At the two-component LDA level, As (P2/m) shows a positron lifetime in the perfect crystal of 268 ps.